DFT results

| Compound | Space group | Functional | Reflectance (450 nm) [%] | Reflectance (550 nm) [%] | Reflectance (633 nm) [%] | Reflectance (650 nm) [%] |
|---|---|---|---|---|---|---|
| hexagonal ScZrCd6 | P-6m2 | DFT-r2SCAN | 50 | 49 | 54 | 56 |